Computed values

La3CuGeSe7 (space group P63); r²SCAN+rVV10 and r²SCAN; strongest infrared line wavenumber 167 1/cm; integrated intensity of the strongest infrared absorption band 979 km/mol; total IR intensity 2844 km/mol; wavenumber of the highest-lying longitudinal polar phonon 305 1/cm
ilmenite-type ZnSiO₃ (space group R3̄); r2SCAN meta-GGA; strongest infrared line wavenumber 578 1/cm; integrated intensity of the strongest infrared absorption band 2370 km/mol; total IR intensity 4103 km/mol; wavenumber of the highest-lying longitudinal polar phonon 918 1/cm
Co2 F6 Ni1 (space group P4₂/mnm); r²SCAN+U and HSE06; strongest infrared line wavenumber 422 1/cm; integrated intensity of the strongest infrared absorption band 969 km/mol; total IR intensity 1976 km/mol; wavenumber of the highest-lying longitudinal polar phonon 540 1/cm
Bi1 Nb1 O4 (space group P1̄); r2SCAN meta-GGA; strongest infrared line wavenumber 470 1/cm; integrated intensity of the strongest infrared absorption band 1000 km/mol; total IR intensity 10260 km/mol; wavenumber of the highest-lying longitudinal polar phonon 872 1/cm
B1 N1 (space group P6̄m2); r²SCAN+rVV10 and r²SCAN; strongest infrared line wavenumber 1371 1/cm; integrated intensity of the strongest infrared absorption band 1992 km/mol; total IR intensity 2446 km/mol; wavenumber of the highest-lying longitudinal polar phonon 1622 1/cm; vs expt.: B1 N1 (cubic, zinc blende, F-43m): zone-centre LO phonon 1305 cm⁻¹ (298 K, Raman scattering)
Ba1 Cu1 S2 Se1 Y1 (space group Cmcm); r2SCAN meta-GGA; strongest infrared line wavenumber 197 1/cm; integrated intensity of the strongest infrared absorption band 604 km/mol; total IR intensity 1959 km/mol; wavenumber of the highest-lying longitudinal polar phonon 291 1/cm
Na2 Pd1 S2 (space group Cmc2₁); r2SCAN meta-GGA; strongest infrared line wavenumber 309 1/cm; integrated intensity of the strongest infrared absorption band 427 km/mol; total IR intensity 979 km/mol; wavenumber of the highest-lying longitudinal polar phonon 348 1/cm
WN2 (space group P6422); r2SCAN meta-GGA; strongest infrared line wavenumber 708 1/cm; integrated intensity of the strongest infrared absorption band 13887 km/mol; total IR intensity 22531 km/mol; wavenumber of the highest-lying longitudinal polar phonon 1079 1/cm
half-Heusler HfCoBi (space group F-43m); r2SCAN meta-GGA; strongest infrared line wavenumber 219 1/cm; integrated intensity of the strongest infrared absorption band 1356 km/mol; total IR intensity 1370 km/mol; wavenumber of the highest-lying longitudinal polar phonon 264 1/cm
Ca10 O25 V6 (space group P6̄); r2SCAN meta-GGA; strongest infrared line wavenumber 826 1/cm; integrated intensity of the strongest infrared absorption band 8166 km/mol; total IR intensity 28482 km/mol; wavenumber of the highest-lying longitudinal polar phonon 934 1/cm
F6 Ir1 Ni1 (space group R3̄); r²SCAN+U and HSE06; strongest infrared line wavenumber 558 1/cm; integrated intensity of the strongest infrared absorption band 1084 km/mol; total IR intensity 2083 km/mol; wavenumber of the highest-lying longitudinal polar phonon 656 1/cm
F6 K2 Ni1 (space group Fm3̄m); r²SCAN+U; strongest infrared line wavenumber 655 1/cm; integrated intensity of the strongest infrared absorption band 734 km/mol; total IR intensity 1053 km/mol; wavenumber of the highest-lying longitudinal polar phonon 688 1/cm